HSE06@PBE run on Ge5STe4 (Cm) finished: calculated largest energy gap near the Fermi level = 0.883 eV, calculated energy separation between the highest filled and lowest empty states = 0.883 eV
hybrid DFT (HSE06) run on GeO8Ti3 (P2/m), neutral titanium vacancy (site 1 of 2), 48-atom cell finished: calculated largest energy gap near the Fermi level = 2.072 eV, calculated energy separation between the highest filled and lowest empty states = 0.061 eV, cell spin magnetic moment = 4 μ_B, maximum local spin moment = 0.750 μ_B
DFT-PBEsol run on platinum(IV) selenide, phosphorus-on-selenium substitution in a sheet, 1 in 24 finished: calculated largest energy gap near the Fermi level = 0.801 eV, calculated energy separation between the highest filled and lowest empty states = 0.000 eV
HSEsol run on BeO2Zn (P3m1), neutral zinc vacancy, 36-atom cell finished: calculated largest energy gap near the Fermi level = 2.995 eV, calculated energy separation between the highest filled and lowest empty states = 0.431 eV, cell spin magnetic moment = 2 μ_B, maximum local spin moment = 0.473 μ_B